Computed values

crystal; symmetry; case; method; remark; result
Zn/Si co-doped rocksalt AlN with 4.17% Zn and 4.17% Si on the cation sites; -; σ = 0, single SQS configuration, Al44Zn2Si2N48; r2SCAN+rVV10; -; volume/cation 16.49 Å3
amorphous In-Ga-Zn oxide (In:Ga:Zn = 5:1:3); -; "Zn atom (neighbours O at 1.96, 1.96 and 2.01 Å; nearest metal Zn at 2.65 Å; 1.84 Å from the defect) with the most spin in its sphere at an O vacancy (charge +1; the missing O was bonded to 3 In and 1 Zn; nearest metals Zn at 1.8 Å, In at 2.1 Å, In at 2.2 Å, In at 2.8 Å and Zn at 3.0 Å)"; HSE06 on r2SCAN geometries; "a learned potential made the glass; it may ionize in a larger cell; this form is never the stable one in HSE06"; "s-projected atomic spin population (PAW sphere) 0.057 electrons; p-orbital spin population in the atom's PAW sphere 0.042 electrons; net spin of d character in the atom's projector augmented-wave sphere 0.003 electrons"
Mo3Al; Pm-3n, cubic; (210) surface plane, outer planes as cut: Al/Mo/AlMo4/Mo at depths of 0.0/0.6/1.1/1.7 Å; r2SCAN+rVV10//rev-vdW-DF2; not checked against measurements; work function Φ 4.5 eV
amorphous In-Ga-Zn oxide (In:Ga:Zn = 1:3:6); -; "O atom (bonded to 1 Ga and 2 Zn; 3.25 Å from the defect) at an O vacancy holding one H (charge -1; as H on metal; the missing O was bonded to 1 In and 2 Zn; nearest metals Zn at 1.8 Å, In at 2.1 Å, Zn at 2.8 Å, Zn at 2.8 Å and Zn at 3.0 Å)"; HSE06 on r2SCAN geometries; "such values missed their lab check; a learned potential made the glass; it may ionize in a larger cell; metals trap two of the electrons, and in HSE06 such forms are almost never as stable as charge +1"; ¹⁷O quadrupolar coupling constant C_Q 5.34 MHz
aqueous cleavage of the Si-O bond of Si(CH3)(OH)2-OSiH3 (a cluster model of a low-k organosilicate) by water (helped by H2PO4⁻); -; explicit solvation by 3 further H2O, 1 mol dm⁻³ etchant, by an associative mechanism; LC-ωPBE-D3(BJ)/SMD//B3LYP-D4; "this method missed its lab check; the change with temperature is unreliable"; "log10 of the reaction rate per bond in 1/s from the Eyring equation at 80 °C with 1 M etchant -0.4; log10 of the reaction rate per bond in 1/s from the Eyring equation at 160 °C with 1 M etchant 0.2"
orthorhombic Hf0.5Zr0.5O2 MIM structure with W(001) electrodes; -; model's only W atom bonded to nine W and one Zr in the electrode in a stack; PBEsol on r2SCAN geometries; "atoms' shifts narrowly missed their lab check; one small model of the interface"; initial-state W 4f CLS vs. the electrode-interior average -0.11 eV
perovskite-type SrTiO3 with 2 N and 1 vacancy, both on the O sublattice, per 4 formula units; -; stress-free P1 cell, most stable ordering found, pseudocubic frame with a ≤ b ≤ c; r2SCAN+rVV10; "not checked against measurements; the cell is polar, so this may be a frozen ferroelectric's response; omits the quantum motion that keeps real SrTiO3 non-polar; includes local shifts around the defects"; polarization estimated from nominal ionic charges 10.0 μC/cm²
amorphous Al2O3 with 7.2 OH per nm²; -; "reaction [C6H13S]* + MoCl5 → Cl* + [C6H13S]MoCl4 at a full inhibitor layer of hexanethiol (bound by HexSH + OH* → C6H13S* + H2O; 4.5 per nm²), less one molecule per cell,, 1.11 nm² cell"; rev-vdW-DF2//r2SCAN+rVV10; "not checked against measurements; in the adsorbed product the ligand only bridges to the surface; one patch of a glass that a learned potential made; the slab has a lower form"; final-state energy with products adsorbed, relative to reactants at infinite separation -1.45 eV